Calculated properties

[DFT-PBEsol] Co (space group P63/mmc), cleavage through a sheet of interstitial N in the (0001) plane, 4.78 N per nm² or 1 per 4 primitive cells of the plane, neutral cell, cut between atomic planes 1.98 Å apart (remark: not checked against measurements): change in the rigid work of separation per N atom (from the pure crystal's) = -0.55 eV, peak traction (in rigid separation) = 38.6 GPa, relative change in the peak traction (from the pure crystal's) = 6.4 %